Computed values

r2SCAN meta-GGA predicts that a manganese-on-scandium substitution in LaScAl2 [Fm-3m] (1 out of 8) has a ΔE_sub of 1.01 eV.